- ordered Cs0.5Rb1.5InBr3 in No. 12: r2SCAN+rVV10 electron mass parallel to the b-axis 0.40 m_0, electron effective mass at 3° from the normal to the ab plane 0.63 m_0, electron effective mass in a direction tilted 3 degrees from the a axis 1.4 m_0
- CaMg2MoN4 in No. 31: r2SCAN electron mass parallel to the a-axis 1.5 m_0, electron effective mass along the c axis 1.9 m_0, electron mass parallel to the b-axis 10 m_0
- CaHf4Pd5 in No. 123: r2SCAN Ca 3d contribution to N(EF) in states per eV per Ca atom 0.42, Hf 5d contribution to N(EF) in states per eV per Hf atom 1.13, Pd 4d contribution to N(EF) in states per eV per Pd atom 0.27
- Fr2PdF4 in P4/mmm: HSE06 calculated band-gap energy 4.16 eV